Computed values

rev-vdW-DF2 run on a single Ni adatom on Si(100)-(2×1), with one H on each dimer atom (remark: the same calculation in r2SCAN+rVV10 missed its lab check on metal adatoms; the adatom is metastable, as it's lower once it enters or rearranges the surface; it lies within the top layers, so is no ordinary adatom; the program warned about an electronic state) finished: adsorption energy relative to the free atom (negative = bound) = -4.104 eV
r2SCAN run on P-doped Σ5 (310)[001] symmetric tilt grain boundary of bcc Mo, ground-state solute position, one solute per 0.78 nm² of boundary finished: nearest Mo neighbor distance of the P solute = 2.34 Å, Bader charge of solute P = -1.27 e, Voronoi polyhedral volume of the P solute atom = 11.9 Å³
PBEsol + Boltzmann transport with a constant mean free path run on SrAu3Al2 (Pnma), r2SCAN structure, axes b < c < a (remark: not checked against measurements) finished: transverse Lorentz-force magnetoresistance Δρ/ρ (mean over three axes, B × MFP = 100 T nm) = 6.1 %, transverse Lorentz-force magnetoresistance Δρ/ρ (mean over three axes, B × MFP = 1000 T nm) = 110 %, orbital magnetoresistance with field parallel to current (average of three axes, B times mean free path = 100 T nm) = 3.1 %, orbital magnetoresistance with field parallel to current (average of three axes, B times mean free path = 1000 T nm) = 46 %
DLPNO-CCSD(T)/CBS//B3LYP-D4 plus ωB97M-V/SMD solvation run on aqueous cleavage of the Si-N bond of Si(OH)3-NH2 (a cluster model of silicon nitride) by water (helped by NH4⁺), 3 additional explicit H₂O, etchant at 1 mol L⁻¹, associative reaction path (remark: this method missed its lab check) finished: product-complex free energy at 25 °C, referenced to the free reactants = -22.5 kJ/mol
harmonic transition-state theory on rev-vdW-DF2 run on decomposition of adsorbed SiH2OH to adsorbed SiH2 and adsorbed OH on the Ru(10-15) surface (remark: this method missed its lab check on barriers; a bond is so stretched that an adsorbate may be little more than its pieces; the barrier may be far too high, as the path may not begin at the reactant's lowest pose) finished: decadic logarithm of the forward rate coefficient in s⁻¹ at 200 °C = 1.7, decadic logarithm of the forward rate coefficient in s⁻¹ at 300 °C = 3.6, decadic logarithm of the forward rate coefficient in s⁻¹ at 400 °C = 4.9
r2SCAN run on amorphous In-Ga-Zn oxide (In:Ga:Zn = 3:1:2), O atom (bonded to 1 In and 2 Ga; to 2 In and 2 Ga without the defect; 2.95 Å from the defect) at interstitial H (charge +1; as a hydroxyl; nearest metals In at 2.5 Å, Zn at 2.5 Å, Zn at 2.5 Å, Ga at 2.7 Å and Ga at 3.0 Å) (remark: not checked against measurements; a learned potential made the glass; without the cell's charged background, about 0.2 eV higher per unit of positive charge; with the core hole its sign may differ) finished: ΔEB(O 1s, initial state) with respect to the pristine-film O average = -0.08 eV, defect-induced initial-state shift in the O 1s binding energy of the same atom = -0.27 eV
r2SCAN run on ZnO (P63mc) with Ti on 2.08% of the Zn sites (8.8×10²⁰ cm⁻³), periodic array of neutral dopants, at the undoped r2SCAN lattice (remark: not checked against measurements) finished: shift of the Fermi level relative to the conduction band edge due to spin-orbit coupling (rigid-band undoped host, same electron count) = 0.000 eV
scalar-relativistic LDA run on an isolated pair of neutral Si and Cr atoms, lowest electronic state found, head-on collision, by centre-of-mass energy (remark: not checked against measurements) finished: distance of closest approach r0 at E = 1000 eV = 0.4419 Å, distance of closest approach r0 at E = 3000 eV = 0.291 Å
r2SCAN+rVV10 run on hydroxylated (0001) surface of wurtzite ZnO, bearing 5.6 bridging OH per nm², after uptake of 7.4 HF per nm², lateral cell area of 1.08 nm² (remark: a rebuilt layer, which a real surface needn't reach; the polar slab has an unscreened field) finished: average Bader charge, before surface modification, on surface O atoms that receive 1 added H = -1.25 e, Q_Bader (mean, after modification) of surface O bonded to 1 added H = -1.27 e, avg. O-Zn back bond length, surface before modification, intact bonds, surface O with 1 added H = 2.122 Å, average backbond length to Zn after the modification for surface O bound to 1 of the added H (intact backbonds only) = 2.098 Å
r2SCAN run on GaP, P antisite on the Ga site, charge 0, atom: Ga with 4 P at 2.32 to 2.38 Å, 3.8 Å from the defect finished: net Bader charge on Ga in the ground state = 0.78 e, shift in the QTAIM atomic charge of Ga from its value in the defect-free crystal = -0.02 e
HSE06 ΔSCF run on Al2O3 on InP(001) with In termination, In atom (bonded to 3 O at 2.06 to 2.35 Å and 2 P at 2.57 to 2.73 Å; 0.3 Å into the InP from the interface) in a stack (remark: atoms' shifts narrowly missed their lab check; one small model of the interface) finished: In 3d BE shift (reference: mean peak position inside the InP) = -0.04 eV
PBE0-D3(BJ) run on the gas-phase reaction ZrCpCl3 → ZrCl3 + Cp finished: shortest Zr-C distance to the leaving group in the reactant geometry = 2.486 Å, r_max(Zr–C), leaving ligand, reactant = 2.494 Å, summed Wiberg-Mayer bond order to the departing ligand = 1.30, q_Bader(leaving ligand) in the reactant = -0.38 e, electronic dissociation energy to unrelaxed fragments = 477 kJ/mol
binary-encounter-Bethe (BEB) theory on Hartree-Fock orbitals with an ωB97M-V threshold run on gaseous GeMe3(CF3), name: trimethyl(trifluoromethyl)germane (remark: not checked against measurements) finished: ionization rate constant Kiz for Maxwellian electrons at Te = 2 eV = 2e-16 m³/s, ionization rate constant Kiz for Maxwellian electrons at Te = 3 eV = 1.9e-15 m³/s, ionization rate constant Kiz for Maxwellian electrons at Te = 5 eV = 1.5e-14 m³/s, ionization rate constant Kiz for Maxwellian electrons at Te = 10 eV = 8.9e-14 m³/s
ωB97X-D3(BJ) run on gaseous TaCl4Br, name: bromotetrachlorotantalum finished: zero-point vibrational energy = 0.170 eV, lowest harmonic vibrational frequency = 52 cm⁻¹, highest harmonic vibrational frequency = 423 cm⁻¹
HSE06 on r2SCAN geometries run on amorphous-phase InGaZnO4, Zn atom (neighbours O at 1.92, 2.00 and 2.08 Å; H at 1.69 Å; nearest metal Ga at 2.99 Å; 1.69 Å from the defect) at an O vacancy holding two H (charge 0; as two H on metals; the missing O was bonded to 1 Ga and 2 Zn; nearest metals Zn at 1.5 Å, Zn at 2.7 Å, Zn at 2.8 Å, Zn at 3.5 Å and Ga at 3.5 Å) (remark: such values missed their lab check; a learned potential made the glass; the structure isn't a minimum in HSE06; includes a lasting rearrangement of the glass) finished: ⁶⁷Zn C_Q = 20.6 MHz, EFG asymmetry parameter η = 0.56
CCSD(T)//ωB97X-D3(BJ) run on gas-phase dissociative electron attachment e⁻ + TeH(iPr) → Te(iPr)⁻ + H (remark: not checked against measurements) finished: thermodynamic threshold energy at 0 K = 0.93 eV
ωB97M(2)//PBE0-D3(BJ) run on gas-phase reaction SnH3(vinyl) → SnH4 + C2H2 (remark: not checked against measurements) finished: ΔH_rxn at 298 K = 149.7 kJ/mol
transition-state theory with Eckart tunneling on PBE0-D3(BJ)//ωB97X-D3(BJ) run on gas-phase formation of Ti(SiHCl2)I3 and HI from TiI4 and SiH2Cl2 by silylation (remark: not checked against measurements) finished: base-10 logarithm of the limiting high-pressure rate constant k∞ in cm³ molecule⁻¹ s⁻¹ at 100 °C = -37.9, base-10 logarithm of the limiting high-pressure rate constant k∞ in cm³ molecule⁻¹ s⁻¹ at 200 °C = -32.8, base-10 logarithm of the limiting high-pressure rate constant k∞ in cm³ molecule⁻¹ s⁻¹ at 300 °C = -29.4, base-10 logarithm of the limiting high-pressure rate constant k∞ in cm³ molecule⁻¹ s⁻¹ at 400 °C = -27.0
PBEsol ΔSCF on HSE06 geometries run on SiO2-covered Si(001) (model #2), O atom (bonded to 2 Si at 1.62 to 1.73 Å with an angle of 126°; 2.3 Å from the defect's centre; 0.4 Å into the Si from the interface) at interstitial H (charge -1; 2.5 Å into the Si from the interface) in a stack (remark: atoms' shifts narrowly missed their lab check; one small model of the interface; includes this model's interface dipole) finished: O 1s binding energy shift relative to the average inside the defect-free amorphous SiO2 = -2.25 eV, initial-state term of the O 1s XPS chemical shift, measured from the mean peak position within the amorphous SiO2 layer of the model without the defect = -0.76 eV, final-state relaxation component of the oxygen 1s photoemission shift from the average line inside the amorphous SiO2 before the defect is introduced = -1.49 eV
PBE0-D3(BJ)//ωB97X-D3(BJ) run on gas-phase dissociative ionization e⁻ + Zr(NMe2)3 → Zr(NMe2)2⁺ + NMe2 + 2 e⁻ (remark: not checked against measurements) finished: thermodynamic threshold energy at 0 K = 9.20 eV
HSE06 on r2SCAN geometries run on indium zinc oxide (amorphous, 1 In per 3 Zn), Zn atom (bonded to 4 O; 2.92 Å from the defect) at an O vacancy (charge +2; the missing O was bonded to 3 In and 1 Zn; nearest metals In at 2.0 Å, In at 2.2 Å, In at 2.6 Å, Zn at 2.8 Å and Zn at 2.9 Å) (remark: such values missed their lab check; a learned potential made the glass; includes a lasting rearrangement of the glass; the sign means little, as η is near 1) finished: ⁶⁷Zn C_Q = 17.3 MHz
LDA run on polar orthorhombic (Pca21) Hf0.5Zr0.5O2 with Ge on 6.25% of the cation sites, (111) film with εxx = εyy = -1% in the film plane, one quasirandom Hf15Zr15Ge2O64 supercell, monodomain, index 1 for the long axis, index 3 for the polarization direction relative to fluorite (remark: not checked against measurements) finished: stiffness tensor element c44 = 86 GPa, stiffness tensor element c55 = 86 GPa, stiffness tensor element c66 = 126 GPa
harmonic transition-state theory on optB88-vdW//rev-vdW-DF2 run on the reaction CHCHCHCCHCO* → CCHCHCCHCO* + H* on Ir(111) (remark: the same calculation in rev-vdW-DF2 missed its lab check on barriers) finished: decadic logarithm of the forward rate coefficient in s⁻¹ at 200 °C = 9.0, decadic logarithm of the forward rate coefficient in s⁻¹ at 300 °C = 9.9, decadic logarithm of the forward rate coefficient in s⁻¹ at 400 °C = 10.5, log10 of the reverse reaction rate per site in s⁻¹ at unit coverages and 300 °C = 8.5
ωB97M-V/C-PCM//B3LYP-D4 run on wet-etch step in which the Ge-O bond of the SiGe oxide model Ge(OH)3-OSiH3 is acid-hydrolyzed with aqueous H3O⁺, 3 additional explicit H₂O, etchant at 1 mol L⁻¹, associative reaction path (remark: this method missed its lab check; probably too high, as the hydronium must stay beside the bond) finished: G_rel of the reactant complex (RC) at 25 °C, with the infinitely separated reactants set to zero = 28.6 kJ/mol, ΔG_TS1 relative to the sum of the isolated reactants (Ge–O bond making, T = 25 °C) = 53.0 kJ/mol, Gibbs free energy at 25 °C of adduct intermediate Int1 referenced to the infinitely separated reactants = 52.6 kJ/mol, ΔG(separated reactants → adduct Int2) at 25 °C = 59.5 kJ/mol, Gibbs free energy change from the isolated reactants to the third transition state (coupled Ge-O cleavage and H transfer) at 25 °C = 60.5 kJ/mol, product-complex free energy at 25 °C, referenced to the free reactants = 60.0 kJ/mol
HSE06 run on tetragonal perovskite TiPbO3, Co in an interstitial position (remark: a lower state may be missing; this method missed its lab check on levels) finished: emission FWHM at room temperature for hole capture in charge state +1 = 0.50 eV
ωB97M-V//ωB97X-D3(BJ) run on gas-phase dissociation SnMe3⁻ → SnMe2 + CH3⁻ (remark: not checked against measurements) finished: 0 K dissociation energy = 3.17 eV
r2SCAN ΔSCF on r2SCAN+rVV10 geometries run on amorphous Al2O3 with 7.2 OH per nm², C atom (bonded to O and 3 C) of intact adsorbed tBuOH, coverage 0.90 per nm² (remark: one small patch, and a learned potential made the glass; the surface is metastable, as it has a lower form) finished: BE(C 1s) relative to E_vac of the surface prior to adsorption (single-line experimental calibration) = 292.83 eV
ωB97M-V//ωB97X-D3(BJ) run on the gas-phase dissociation TiHF⁻ → TiF⁻ + H (remark: not checked against measurements; a ground state's spin is unsure; spin-contaminated) finished: 0 K dissociation energy = 2.56 eV
HSE06//r2SCAN+rVV10 run on OH/H2O-terminated GaN(0001) (3:1, one ligand on every top Ga) after HF adsorption at 5.7 nm⁻², lateral cell area of 1.05 nm² (remark: a rebuilt layer, which a real surface needn't reach; the polar slab has an unscreened field; the starting surface has a lower form) finished: E_VBM − E_vac for the upper half of the slab = -7.69 eV, E_LUMO − E_vac for the upper half of the slab = -3.39 eV
r2SCAN run on Ru segregant at the Ti-terminated Mo(110)/TiN(111) coincidence interface, minimum-energy site, areal solute density 1/0.98 nm⁻², commensurate 14:13 surface cells, θ = 0.8°, ε(TiN) = 0.2%, -2.7% (remark: an idealized interface, with no sites tried inside the TiN) finished: nearest Ti neighbor distance of the Ru solute = 2.68 Å, nearest Mo neighbor distance of the Ru solute = 2.68 Å, nearest N neighbor distance of the Ru solute = 3.58 Å, Bader charge of solute Ru = -1.17 e, Hirshfeld magnetic moment on the Ru solute atom = 0.00 μ_B, Voronoi polyhedral volume of the Ru solute atom = 16.1 Å³
ωB97M-V//ωB97X-D3(BJ) run on the gas-phase ion-pair formation e⁻ + MoCl3(OiPr) → MoCl3⁻ + OiPr⁺ (rearranged) + e⁻ (remark: not checked against measurements) finished: thermodynamic threshold energy at 0 K = 6.38 eV
r2SCAN+rVV10 run on Y,Ce-codoped polar orthorhombic (Pca2_1) Hf0.5Zr0.5O2 with Y on 12.5% and Ce on 6.25% of the cation sites and compensating vacancies on 3.12% of the O sites, zero stress, one Hf13Zr13Y4Ce2O62 special quasirandom structure (SQS) (remark: the polar phase is strongly distorted; a more distorted form of the stress-free polar phase is lower) finished: a = 5.239 Å, lattice constant b = 5.126 Å, cell parameter c = 5.140 Å